Simulation summary

vdW-DF-C09 gives Ti3CN2 in I4/mmm a density of states N(E) averaged over approximately EF ± 0.2 eV of 0.350 states/eV per atom.